Calculated properties

formula	symmetry	system	functional	result
KAuS<sub>2</sub>	P4/mbm	-	the Bethe-Salpeter equation (on r2SCAN's bands)	BSE binding energy of the lowest singlet exciton 0.536 eV; E(S<sub>1</sub>) − E(T<sub>1</sub>) 196.9 meV; splitting between the lowest singlet and the first non-dark singlet 177 meV
Na<sub>2</sub>Ba<sub>3</sub>(CN<sub>2</sub>)<sub>4</sub>	P2<sub>1</sub>/c	-	the Bethe-Salpeter equation (on r2SCAN's bands)	BSE binding energy of the lowest singlet exciton 1.221 eV; E(S<sub>1</sub>) − E(T<sub>1</sub>) 76.7 meV; oscillator strength f of the lowest-energy bright exciton, maximized over light polarization 0.375 per nm³; total oscillator strength f<sub>tot</sub> of the first bright exciton 0.12 per nm³; splitting between the lowest singlet and the first non-dark singlet 567 meV; energy of the first bright exciton relative to the lowest singlet exciton 1146 meV
K<sub>6</sub>MgO<sub>4</sub>	P6<sub>3</sub>mc	-	the Bethe-Salpeter equation (on r2SCAN's bands)	BSE binding energy of the lowest singlet exciton 0.788 eV; E(S<sub>1</sub>) − E(T<sub>1</sub>) 43.1 meV; oscillator strength f of the lowest-energy bright exciton, maximized over light polarization 1.2 per nm³; total oscillator strength f<sub>tot</sub> of the first bright exciton 0.41 per nm³; splitting between the lowest singlet and the first non-dark singlet 196 meV; energy of the first bright exciton relative to the lowest singlet exciton 230 meV
Ca<sub>4</sub>Nb<sub>6</sub>O<sub>19</sub>	I23	-	the Bethe-Salpeter equation (on r2SCAN's bands)	BSE binding energy of the lowest singlet exciton 0.387 eV; E(S<sub>1</sub>) − E(T<sub>1</sub>) 22.8 meV; splitting between the lowest singlet and the first non-dark singlet 174 meV; energy of the first bright exciton relative to the lowest singlet exciton 174 meV
NdBrF<sub>2</sub>	P2<sub>1</sub>/m	gap: G0W0	the Bethe-Salpeter equation (on r2SCAN's bands)	BSE binding energy of the lowest singlet exciton 0.869 eV; energy of the first bright exciton relative to the lowest singlet exciton 314 meV; splitting between the lowest singlet and the first non-dark singlet 314 meV; total oscillator strength f<sub>tot</sub> of the first bright exciton 0.64 per nm³; oscillator strength f of the lowest-energy bright exciton, maximized over light polarization 1.9 per nm³; E(S<sub>1</sub>) − E(T<sub>1</sub>) 131.9 meV
DySF	P4/nmm	-	the Bethe-Salpeter equation (on r2SCAN's bands)	BSE binding energy of the lowest singlet exciton 0.146 eV; E(S<sub>1</sub>) − E(T<sub>1</sub>) 9.0 meV; splitting between the lowest singlet and the first non-dark singlet 89 meV
Ba<sub>7</sub>Nb<sub>4</sub>MoO<sub>20</sub>	P3m1	-	the Bethe-Salpeter equation (on r2SCAN's bands)	BSE binding energy of the lowest singlet exciton 0.495 eV; splitting between the lowest singlet and the first non-dark singlet 372 meV
rutile GeO<sub>2</sub>	P4<sub>2</sub>/mnm	-	the Bethe-Salpeter equation (on r2SCAN's bands)	BSE binding energy of the lowest singlet exciton 0.234 eV; splitting between the lowest singlet and the first non-dark singlet 234 meV; E(S<sub>1</sub>) − E(T<sub>1</sub>) 14.6 meV